{"compound": "Cl_O in amorphous In-Ga-Zn-O (In:Ga:Zn = 3:2:1)", "system": "O site originally coordinated by Ga (1.97 Å) and three In (2.12, 2.19 and 2.22 Å)", "method": "HISS", "remark": "a learned potential made the glass; not checked against measurements; one site in one model", "reaction energy for filling the oxygen vacancy with ½Cl2 (charge state 0 → +1, Fermi level at the CBM, negative if favorable) [eV]": -1.82, "reaction energy for filling the oxygen vacancy with ½Cl2 (charge state +2 → +1, Fermi level at the CBM, negative if favorable) [eV]": -2.21}
{"compound": "N_O in amorphous In-Ga-Zn-O (In:Ga:Zn = 1:1:4)", "system": "at an O site with original bond lengths of 1.87, 1.92 and 1.93 Å (Zn–O) and 2.24 Å (In–O)", "method": "DD-PBE0", "remark": "a learned potential made the glass; not checked against measurements, and a related check on crystals missed; one site in one model", "reaction energy for filling the oxygen vacancy with ½N2 (charge state 0 → -1, Fermi level at the CBM, negative if favorable) [eV]": 0.71, "reaction energy for filling the oxygen vacancy with ½N2 (charge state +2 → -1, Fermi level at the CBM, negative if favorable) [eV]": -1.04}
{"compound": "F on O's site in amorphous In-Ga oxide (In:Ga = 1:5)", "system": "at an O site originally bonded to Ga at 1.87 Å, Ga at 1.89 Å, In at 2.13 Å", "method": "DFT (r2SCAN)", "remark": "a learned potential made the glass; not checked against measurements; one site in one model", "reaction energy for filling the oxygen vacancy with ½F2 (charge state 0 → +1, Fermi level at the CBM, negative if favorable) [eV]": -4.76}
{"compound": "substitutional N at the O site in low-density amorphous InGaZnO4 (ρ = 4.75 g/cm³)", "system": "oxygen site, original nearest neighbors: Ga 1.83 Å, Zn 2.00 Å, In 2.06 Å", "method": "hybrid DFT (HSE06)", "remark": "a learned potential made the glass; not checked against measurements, and a related check on crystals missed; one site in one model", "reaction energy for filling the oxygen vacancy with ½N2 (charge state 0 → -1, Fermi level at the CBM, negative if favorable) [eV]": 0.11, "reaction energy for filling the oxygen vacancy with ½N2 (charge state +2 → -1, Fermi level at the CBM, negative if favorable) [eV]": -0.69}
{"compound": "Cl_O in amorphous In-Ga-Zn-O (In:Ga:Zn = 1:3:6)", "system": "O site, originally CN = 4 with r(O–Zn) = 1.93, 1.98, 2.00, 2.11 Å", "method": "DFT (r2SCAN)", "remark": "a learned potential made the glass; not checked against measurements; one site in one model", "reaction energy for filling the oxygen vacancy with ½Cl2 (charge state 0 → +1, Fermi level at the CBM, negative if favorable) [eV]": -2.83, "reaction energy for filling the oxygen vacancy with ½Cl2 (charge state +2 → +1, Fermi level at the CBM, negative if favorable) [eV]": -3.44}
{"compound": "Cl_O defect in a-Ga-Zn-O (Ga/Zn = 5/1)", "system": "O site originally coordinated by three Ga atoms at 1.83, 1.84 and 1.92 Å", "method": "DFT (r2SCAN)", "remark": "a learned potential made the glass; not checked against measurements; one site in one model", "reaction energy for filling the oxygen vacancy with ½Cl2 (charge state 0 → +1, Fermi level at the CBM, negative if favorable) [eV]": -0.20, "reaction energy for filling the oxygen vacancy with ½Cl2 (charge state +2 → +1, Fermi level at the CBM, negative if favorable) [eV]": -2.20}
{"compound": "N_O defect in a-In-Ga-O (In/Ga = 2/1)", "system": "at an O site with original bond lengths of 1.92 and 1.94 Å (Ga–O) and 2.06 Å (In–O)", "method": "HISS", "remark": "a learned potential made the glass; not checked against measurements, and a related check on crystals missed; one site in one model", "reaction energy for filling the oxygen vacancy with ½N2 (charge state 0 → -1, Fermi level at the CBM, negative if favorable) [eV]": 0.75, "reaction energy for filling the oxygen vacancy with ½N2 (charge state +2 → -1, Fermi level at the CBM, negative if favorable) [eV]": 0.92}
{"compound": "F_O defect in a-In-Ga-O (In/Ga = 1/2)", "system": "O site coordinated by two Ga (1.85, 2.21 Å) and two In (2.12, 2.19 Å) in the pristine host", "method": "HSE06 (relaxed in HSE06)", "remark": "a learned potential made the glass; not checked against measurements; one site in one model", "reaction energy for filling the oxygen vacancy with ½F2 (charge state 0 → +1, Fermi level at the CBM, negative if favorable) [eV]": -3.97, "reaction energy for filling the oxygen vacancy with ½F2 (charge state +2 → +1, Fermi level at the CBM, negative if favorable) [eV]": -4.90}
{"compound": "N_O defect in a-Ga-Zn-O (Ga/Zn = 2/1)", "system": "at an O site with original bond lengths of 1.84 and 1.88 Å (Ga–O) and 1.96 Å (Zn–O)", "method": "hybrid DFT (HSE06)", "remark": "a learned potential made the glass; not checked against measurements, and a related check on crystals missed; one site in one model", "reaction energy for filling the oxygen vacancy with ½N2 (charge state 0 → -1, Fermi level at the CBM, negative if favorable) [eV]": -0.72, "reaction energy for filling the oxygen vacancy with ½N2 (charge state +2 → -1, Fermi level at the CBM, negative if favorable) [eV]": -1.89}
{"compound": "N_O defect in a-Ga-Zn-O (Ga/Zn = 1/2)", "system": "oxygen position formerly bound to one gallium (1.82 Å) and two zinc atoms (1.92, 1.99 Å)", "method": "HSE06 (relaxed in HSE06)", "remark": "a learned potential made the glass; not checked against measurements, and a related check on crystals missed; one site in one model", "reaction energy for filling the oxygen vacancy with ½N2 (charge state 0 → -1, Fermi level at the CBM, negative if favorable) [eV]": -0.18, "reaction energy for filling the oxygen vacancy with ½N2 (charge state +2 → -1, Fermi level at the CBM, negative if favorable) [eV]": -1.56}
{"compound": "N_O in amorphous In-Ga-Zn-O (In:Ga:Zn = 2:1:3)", "system": "oxygen position formerly bound to three indium atoms at 2.10, 2.10 and 2.26 Å and one zinc atom at 2.17 Å", "method": "hybrid DFT (HSE06)", "remark": "a learned potential made the glass; not checked against measurements, and a related check on crystals missed; one site in one model", "reaction energy for filling the oxygen vacancy with ½N2 (charge state 0 → -1, Fermi level at the CBM, negative if favorable) [eV]": 0.68, "reaction energy for filling the oxygen vacancy with ½N2 (charge state +2 → -1, Fermi level at the CBM, negative if favorable) [eV]": 1.55}
{"compound": "F_O in amorphous In-Ga-Zn-O (In:Ga:Zn = 10:1:1)", "system": "O site, originally CN = 4 with r(O–In) = 2.09, 2.15, 2.26, 2.42 Å", "method": "HISS", "remark": "a learned potential made the glass; not checked against measurements; one site in one model", "reaction energy for filling the oxygen vacancy with ½F2 (charge state 0 → +1, Fermi level at the CBM, negative if favorable) [eV]": -4.62, "reaction energy for filling the oxygen vacancy with ½F2 (charge state +2 → +1, Fermi level at the CBM, negative if favorable) [eV]": -5.19}
{"compound": "N_O in amorphous In-Ga-Zn-O (In:Ga:Zn = 1:4:1)", "system": "at an O site with original bond lengths of 1.82, 2.03 and 2.18 Å (Ga–O) and 2.34 Å (In–O)", "method": "HSE06 (relaxed in HSE06)", "remark": "a learned potential made the glass; not checked against measurements, and a related check on crystals missed; one site in one model", "reaction energy for filling the oxygen vacancy with ½N2 (charge state 0 → -1, Fermi level at the CBM, negative if favorable) [eV]": -0.70, "reaction energy for filling the oxygen vacancy with ½N2 (charge state +2 → -1, Fermi level at the CBM, negative if favorable) [eV]": -1.37}
{"compound": "N_O defect in a-In-Zn-O (In/Zn = 2/1)", "system": "oxygen position formerly bound to one zinc (1.90 Å) and two indium atoms (2.05, 2.08 Å)", "method": "HSE06 (relaxed in HSE06)", "remark": "a learned potential made the glass; not checked against measurements, and a related check on crystals missed; one site in one model; includes a lasting rearrangement of the glass", "reaction energy for filling the oxygen vacancy with ½N2 (charge state 0 → -1, Fermi level at the CBM, negative if favorable) [eV]": 1.15, "reaction energy for filling the oxygen vacancy with ½N2 (charge state +2 → -1, Fermi level at the CBM, negative if favorable) [eV]": 1.63}
{"compound": "N_O in amorphous In-Ga-Zn-O (In:Ga:Zn = 3:1:1)", "system": "O site originally coordinated by three In atoms at 2.06, 2.06 and 2.17 Å", "method": "HISS", "remark": "a learned potential made the glass; not checked against measurements, and a related check on crystals missed; one site in one model", "reaction energy for filling the oxygen vacancy with ½N2 (charge state 0 → -1, Fermi level at the CBM, negative if favorable) [eV]": 0.78, "reaction energy for filling the oxygen vacancy with ½N2 (charge state +2 → -1, Fermi level at the CBM, negative if favorable) [eV]": -0.30}
{"compound": "F_O defect in a-Ga-Zn-O (Ga/Zn = 1/5)", "system": "avg. of 3 sites, 1 Ga + 2 Zn around the substituted O position", "method": "hybrid DFT (HSE06)", "remark": "a learned potential made the glass; not checked against measurements", "reaction energy for filling the oxygen vacancy with ½F2 (charge state 0 → +1, Fermi level at the CBM, negative if favorable) [eV]": -4.07, "reaction energy for filling the oxygen vacancy with ½F2 (charge state +2 → +1, Fermi level at the CBM, negative if favorable) [eV]": -4.63}
{"compound": "N_O in amorphous In-Ga-Zn-O (In:Ga:Zn = 4:1:1)", "system": "O site, originally CN = 4 with r(O–In) = 2.12, 2.15, 2.17, 2.20 Å", "method": "HISS", "remark": "a learned potential made the glass; not checked against measurements, and a related check on crystals missed; one site in one model", "reaction energy for filling the oxygen vacancy with ½N2 (charge state 0 → -1, Fermi level at the CBM, negative if favorable) [eV]": -0.47, "reaction energy for filling the oxygen vacancy with ½N2 (charge state +2 → -1, Fermi level at the CBM, negative if favorable) [eV]": 0.55}
{"compound": "Cl_O in amorphous In-Ga-Zn-O (In:Ga:Zn = 1:2:1)", "system": "averaged across sites", "method": "HISS", "remark": "a learned potential made the glass; not checked against measurements; the sites that gave a value needn't be typical", "reaction energy for filling the oxygen vacancy with ½Cl2 (charge state 0 → +1, Fermi level at the CBM, negative if favorable) [eV]": -1.91, "reaction energy for filling the oxygen vacancy with ½Cl2 (charge state +2 → +1, Fermi level at the CBM, negative if favorable) [eV]": -3.05}
{"compound": "N_O defect in a-Ga-Zn-O (Ga/Zn = 1/1)", "system": "O site originally coordinated by three Ga atoms at 1.88, 1.88 and 1.97 Å", "method": "hybrid DFT (HSE06)", "remark": "a learned potential made the glass; not checked against measurements, and a related check on crystals missed; one site in one model", "reaction energy for filling the oxygen vacancy with ½N2 (charge state 0 → -1, Fermi level at the CBM, negative if favorable) [eV]": -1.29, "reaction energy for filling the oxygen vacancy with ½N2 (charge state +2 → -1, Fermi level at the CBM, negative if favorable) [eV]": -2.30}
{"compound": "N_O defect in a-In-Ga-O (In/Ga = 1/1)", "system": "oxygen position formerly bound to three gallium atoms at 1.89, 1.92 and 2.20 Å and one indium atom at 2.16 Å", "method": "DD-PBE0", "remark": "a learned potential made the glass; not checked against measurements, and a related check on crystals missed; one site in one model", "reaction energy for filling the oxygen vacancy with ½N2 (charge state 0 → -1, Fermi level at the CBM, negative if favorable) [eV]": 0.13, "reaction energy for filling the oxygen vacancy with ½N2 (charge state +2 → -1, Fermi level at the CBM, negative if favorable) [eV]": -0.43}
{"compound": "N_O in amorphous In-Ga-Zn-O (In:Ga:Zn = 5:1:6)", "system": "O site originally coordinated by three In atoms at 2.14, 2.20 and 2.21 Å", "method": "hybrid DFT (HSE06)", "remark": "a learned potential made the glass; not checked against measurements, and a related check on crystals missed; one site in one model", "reaction energy for filling the oxygen vacancy with ½N2 (charge state 0 → -1, Fermi level at the CBM, negative if favorable) [eV]": 1.77, "reaction energy for filling the oxygen vacancy with ½N2 (charge state +2 → -1, Fermi level at the CBM, negative if favorable) [eV]": 2.11}
{"compound": "N_O in amorphous In-Ga-Zn-O (In:Ga:Zn = 2:1:1)", "system": "oxygen position formerly bound to one gallium (1.87 Å) and two indium atoms (2.05, 2.14 Å)", "method": "HISS", "remark": "a learned potential made the glass; not checked against measurements, and a related check on crystals missed; one site in one model", "reaction energy for filling the oxygen vacancy with ½N2 (charge state 0 → -1, Fermi level at the CBM, negative if favorable) [eV]": 0.15, "reaction energy for filling the oxygen vacancy with ½N2 (charge state +2 → -1, Fermi level at the CBM, negative if favorable) [eV]": -1.63}
{"compound": "N_O in amorphous In-Ga-Zn-O (In:Ga:Zn = 2:1:2)", "system": "on a host O site, original nearest neighbours Zn (1.93 Å), Zn (1.93 Å), In (2.16 Å) and In (2.22 Å)", "method": "HISS", "remark": "a learned potential made the glass; not checked against measurements, and a related check on crystals missed; one site in one model", "reaction energy for filling the oxygen vacancy with ½N2 (charge state 0 → -1, Fermi level at the CBM, negative if favorable) [eV]": -0.66, "reaction energy for filling the oxygen vacancy with ½N2 (charge state +2 → -1, Fermi level at the CBM, negative if favorable) [eV]": -1.82}
{"compound": "Cl_O in amorphous In-Ga-Zn-O (In:Ga:Zn = 2:3:1)", "system": "averaged across sites", "method": "hybrid DFT (HSE06)", "remark": "a learned potential made the glass; not checked against measurements; the sites that gave a value needn't be typical", "reaction energy for filling the oxygen vacancy with ½Cl2 (charge state 0 → +1, Fermi level at the CBM, negative if favorable) [eV]": -1.27, "reaction energy for filling the oxygen vacancy with ½Cl2 (charge state +2 → +1, Fermi level at the CBM, negative if favorable) [eV]": -1.79}
{"compound": "Cl_O defect in a-In-Zn-O (In/Zn = 5/1)", "system": "oxygen position formerly bound to one zinc (1.93 Å) and two indium atoms (2.10, 2.14 Å)", "method": "DFT (r2SCAN)", "remark": "a learned potential made the glass; not checked against measurements; one site in one model", "reaction energy for filling the oxygen vacancy with ½Cl2 (charge state 0 → +1, Fermi level at the CBM, negative if favorable) [eV]": -3.28, "reaction energy for filling the oxygen vacancy with ½Cl2 (charge state +2 → +1, Fermi level at the CBM, negative if favorable) [eV]": -1.53}
{"compound": "Cl_O defect in a-In-Ga-O (In/Ga = 3/1)", "system": "O site, originally CN = 4 with r(O–In) = 2.15, 2.16, 2.17, 2.21 Å", "method": "DFT (r2SCAN)", "remark": "a learned potential made the glass; not checked against measurements; one site in one model", "reaction energy for filling the oxygen vacancy with ½Cl2 (charge state 0 → +1, Fermi level at the CBM, negative if favorable) [eV]": -1.78, "reaction energy for filling the oxygen vacancy with ½Cl2 (charge state +2 → +1, Fermi level at the CBM, negative if favorable) [eV]": -1.44}
{"compound": "nitrogen substituting for oxygen in amorphous Ga2O3", "system": "O site originally coordinated by three Ga atoms at 1.90, 1.90 and 1.98 Å", "method": "HISS", "remark": "a learned potential made the glass; not checked against measurements, and a related check on crystals missed; one site in one model", "reaction energy for filling the oxygen vacancy with ½N2 (charge state 0 → -1, Fermi level at the CBM, negative if favorable) [eV]": -1.45, "reaction energy for filling the oxygen vacancy with ½N2 (charge state +2 → -1, Fermi level at the CBM, negative if favorable) [eV]": -3.53}
{"compound": "F_O in amorphous In-Ga-Zn-O (In:Ga:Zn = 1:3:2)", "system": "O site originally coordinated by three Ga atoms at 1.87, 1.87 and 1.88 Å", "method": "HISS", "remark": "a learned potential made the glass; not checked against measurements; one site in one model", "reaction energy for filling the oxygen vacancy with ½F2 (charge state 0 → +1, Fermi level at the CBM, negative if favorable) [eV]": -4.10, "reaction energy for filling the oxygen vacancy with ½F2 (charge state +2 → +1, Fermi level at the CBM, negative if favorable) [eV]": -5.86}
{"compound": "F on O's site in amorphous In-Zn oxide (In:Zn = 1:2)", "system": "at an O site originally bonded to In at 2.11 Å, In at 2.13 Å, In at 2.26 Å, In at 2.32 Å", "method": "DD-PBE0", "remark": "a learned potential made the glass; not checked against measurements; one site in one model; includes a lasting rearrangement of the glass", "reaction energy for filling the oxygen vacancy with ½F2 (charge state 0 → +1, Fermi level at the CBM, negative if favorable) [eV]": -3.82, "reaction energy for filling the oxygen vacancy with ½F2 (charge state +2 → +1, Fermi level at the CBM, negative if favorable) [eV]": -4.77}